Calculated properties

At the scalar-relativistic ωB97M-V level, an isolated pair of neutral H and W atoms (lowest electronic state found, relative to the separate atoms) (remark: not checked against measurements) shows a two-body interaction energy at 0.07 Å separation of 8086.5 eV, a two-body interaction energy at 0.1 Å separation of 4608.1 eV, a two-body interaction energy at 0.125 Å separation of 3158.5 eV, a two-body interaction energy at 0.15 Å separation of 2266.2 eV, a two-body interaction energy at 0.2 Å separation of 1262.3 eV and a two-body interaction energy at 0.25 Å separation of 764.4 eV.